[PBE0-D3(BJ)] gaseous Li(OH): Li-L bond length (L bound through O) = 1.579 Å, intrinsic atomic orbital partial charge on the central lithium = 0.94 e, central-atom Li charge from Bader charge analysis = 0.91 e
[PBE0-D3(BJ)] gaseous [Li(OH)]2: Li-L bond length (L bound through O) = 1.766 Å, intrinsic atomic orbital partial charge on the central lithium = 0.88 e, central-atom Li charge from Bader charge analysis = 0.90 e, distance between the two central atoms = 2.243 Å